DFT results

Formula  Space group  Functional  Remark  Result
CaYAg₂Ga₄  Amm2, no. 38  DFT (r2SCAN)  -  average DOS within approximately ±0.2 eV of the Fermi level 0.298 states/eV per atom
Nb₃TeBr₇  P3m1, no. 156  DFT (LDA)  doubtful: it includes the strain energy of another functional's geometry  ΔHf -1.23 eV/atom